Calculated properties

When K3AlF6 (I41/a) is measured, the formation enthalpy is -3358.1 kJ/mol. When beta-tripotassium hexafluoroaluminate is calculated with r2SCANh, the E_f is -3.5 eV per atom.
In experiments on Au (Fm-3m), the longitudinal speed of sound is 3.24 km/s (approximate), the transverse speed of sound is 1200 m/s (293 K, hard-drawn) and the Debye temperature is 165 K (low-temperature value). When cubic gold (Au) in Fm-3m, No. 225 is calculated with revPBE+D3, the longitudinal sound velocity is 3.30 km/s, the transverse sound velocity v_t is 1.23 km/s and the Debye temperature is 160 K.